amorphous In-Ga-Zn oxide (In:Ga:Zn = 2:1:3), O atom (bonded to 1 In, 1 Ga and 1 Zn at 1.80 to 2.09 Å), defect-free, quenched sample 5 | LAK on r2SCAN geometries (remark: such values missed their lab check; a learned potential made the glass) | electric quadrupole coupling constant C_Q of the O-17 nucleus: 4.58 MHz
a-Ga-Zn-O (cation ratio Ga:Zn = 2:1), O atom (bonded to 3 Ga and 1 Zn; 2.88 Å from the defect) at an O vacancy (charge 0; the missing O was bonded to 2 Ga and 2 Zn; nearest metals Ga at 1.6 Å, Ga at 1.8 Å, Zn at 2.5 Å, Zn at 2.6 Å and Zn at 2.8 Å) | HSE06 on r2SCAN geometries (remark: such values missed their lab check; a learned potential made the glass) | electric quadrupole coupling constant C_Q of the O-17 nucleus: -1.93 MHz
amorphous In-Ga-Zn oxide (In:Ga:Zn = 1:3:2), O atom (bonded to 2 Ga and 1 Zn; 2.64 Å from the defect) at an O vacancy with one H 3.8 Å away (charge -1; as H on metal; the missing O was bonded to 3 Ga; the metals nearest to the vacant site are Ga at 1.4 Å, In at 2.1 Å, Zn at 2.4 Å, Ga at 3.3 Å and Ga at 3.4 Å) | LAK on r2SCAN geometries (remark: such values missed their lab check; a learned potential made the glass; metals trap two of the electrons, and in HSE06 such forms are almost never as stable as charge +1) | electric quadrupole coupling constant C_Q of the O-17 nucleus: 4.38 MHz
amorphous Ga-Zn oxide (Ga:Zn = 5:1), O atom (bonded to 2 Ga and 1 Zn at 1.82 to 2.01 Å), defect-free, quenched sample 5 | r2SCAN with semicore states (remark: such values missed their lab check; a learned potential made the glass) | electric quadrupole coupling constant C_Q of the O-17 nucleus: 5.36 MHz